Simulation summary

Calculations on monoclinic NaCrW₂O₈ (P2/c) with r2SCAN+U with the gap of HSE06, with independent particles yield an extinction coefficient κ of the film at a wavelength of 248 nm of 0.40 and a film refractive index at 248 nm of 2.86.
Calculations on rhombohedral MgZrO₃ (R3c) with HSE yield a calculated direct band gap of 6.47 eV.